- Ge(100)-2×1 with the dangling bond of every dimer atom saturated by one H, etch step (*Ge)GeF3 + H2O(g) → *GeH + GeF3(OH)(g) (H2O breaking the last Ge-Ge back bond; once the site has reacted with 2 HF), periodic slab with a lateral area of 1.28 nm²: RPBE//r²SCAN+rVV10 (remark: not checked against measurements; may include the relief of strain in an etched pit) ΣE(isolated products) − ΣE(isolated reactants) 0.12 eV, energy change on forming the adsorbed products from the separated reactants 0.34 eV, energy required to desorb the volatile reaction product -0.22 eV
- reaction MoH(Cp)* → MoH* + (Cp)* on Mo(111): r²SCAN+rVV10//rev-vdW-DF2 (remark: this method puts whole depositions too far uphill) reaction energy for separately adsorbed reactants and products 0.36 eV
- *NiHCl + *H → *NiCl + *H2 on the mixed Al/Ni-terminated NiAl(110) surface: rev-vdW-DF2 (remark: this method puts whole depositions too far uphill) reaction energy for separately adsorbed reactants and products 0.69 eV
- reaction CH2CHCHCH2* + O* → CH2CHCCH2* + OH* on the Ir(111) surface: rev-vdW-DF2 (remark: not checked against measurements) reaction energy for separately adsorbed reactants and products -0.07 eV
- Si(100)-(2×1), with one H on each dimer atom, reaction Si-H* + HfCp2Me2 → Si-Hf(C5H5)2Me* + CH4 (HfCp2Me2 = bis(cyclopentadienyl)dimethylhafnium), 1.18 nm² cell: ωB97M-V//r²SCAN+rVV10 (remark: not checked against measurements) adsorbed-product state energy with respect to the isolated reactants -1.34 eV, ΔE_r for non-interacting reactants going to non-interacting products -1.13 eV, byproduct desorption energy, E_des 0.21 eV
- scission of CHC* into C2* and H* on γ-TiAl(110) terminated by Al: optB88-vdW//rev-vdW-DF2 (remark: not checked against measurements) reaction energy for separately adsorbed reactants and products 0.14 eV
- a-Al2O3 slab with 7.2 surface OH per nm², reaction [C4H4N]* + MoCl5 → Cl* + [C4H4N]MoCl4 at a full inhibitor layer of pyrrole (bound by pyrrole + OH* → C4H4N* + H2O; 2.7 per nm²), lateral cell area: 1.11 nm²: optB88-vdW//r²SCAN+rVV10 (remark: not checked against measurements; one patch of a glass that a learned potential made; the slab has a lower form) adsorbed-product state energy with respect to the isolated reactants -0.04 eV, ΔE_r for non-interacting reactants going to non-interacting products 0.38 eV
- a-HfO2 slab with 6.7 surface OH per nm², reaction [C4H10O3P]H* + HfCp(NMe2)3 → [C4H10O3P]Hf(C5H5)(NMe2)2* + HNMe2 (HfCp(NMe2)3 = (cyclopentadienyl)tris(dimethylamido)hafnium) at a full inhibitor layer of butylphosphonic acid (bound by BuPO3H2 + OH* → PC4H10O3* + H2O; 3.3 per nm²), lateral cell area: 1.19 nm²: rev-vdW-DF2//r²SCAN+rVV10 (remark: not checked against measurements; one patch of a glass that a learned potential made) adsorbed-product state energy with respect to the isolated reactants -0.40 eV, ΔE_r for non-interacting reactants going to non-interacting products -0.48 eV
- the reaction Nb(CH2)(CH3)* → Nb(CH3)* + CH2* on Si-terminated NbSi2(10-12): rev-vdW-DF2 (remark: this method puts whole depositions too far uphill) reaction energy for separately adsorbed reactants and products -0.10 eV
- CH2C(O)CHC(CH2)O* → CH2C(O)CHC(CH)O* + H* on Ru(0001) precovered with 3.9 CO/nm², simulation cell of 1.02 nm² in the surface plane: RPBE//rev-vdW-DF2 (remark: not checked against measurements) reaction energy for separately adsorbed reactants and products 0.23 eV
- reaction WO2Cl2* + Si* → WO2Cl* + SiCl* on the W(110) surface: optB88-vdW//rev-vdW-DF2 (remark: this method puts whole depositions too far uphill; a pose with a barely broken bond is lower) reaction energy for separately adsorbed reactants and products 0.04 eV
- methylated amorphous SiO2 with 2.8 Si-CH3/nm² and 1.4 OH/nm² (model of SiOCH), reaction ethanedithiol → C2H5S2* + H* (by S-H scission, opening one of the surface's Si-O bonds; ethanedithiol = 1,2-ethanedithiol), lateral cell area: 1.45 nm²: HSE06-D3(BJ)//r²SCAN+rVV10 (remark: not checked against measurements; one patch of a glass that a learned potential made; the slab may have a lower form) adsorbed-product state energy with respect to the isolated reactants -0.56 eV
- CH2CHCH2O* dissociation to CH2CHCH2* + O* at the (111) surface of rhodium: rev-vdW-DF2 (remark: not checked against measurements) reaction energy for separately adsorbed reactants and products -0.72 eV
- surface decomposition of SiBrI2* to SiI2* + Br* on the Si termination of tetragonal-phase WSi2(112): optB88-vdW//rev-vdW-DF2 (remark: not checked against measurements; a pose with a barely broken bond is lower) reaction energy for separately adsorbed reactants and products -0.57 eV
- reaction Cu(acac)2* → Cu(CH3C(O)CHC(CH2)O)(acac)* + H* on Al-terminated θ-CuAl2(001), acac: acetylacetonate: r²SCAN+rVV10//rev-vdW-DF2 (remark: this method puts whole depositions too far uphill; a bond is so stretched that an adsorbate may be little more than its pieces; the surface itself rearranges) reaction energy for separately adsorbed reactants and products -0.58 eV
- monoclinic ZrO2(-111), hydroxylated (4.5 bridging OH per nm²), reaction Zr(NMe2)4 → Zr(NMe2)3* + NMe2* (Zr(NMe2)4 = tetrakis(dimethylamido)zirconium) at a full inhibitor layer of (dimethylamino)trimethylsilane (bound by SiMe3(NMe2) + H* → SiC3H9* + C2H7N; 3.0 per nm²), less one molecule per cell,, lateral cell area: 1.33 nm²: r²SCAN+rVV10 (remark: not checked against measurements; other bonds change too) adsorbed-product state energy with respect to the isolated reactants -1.58 eV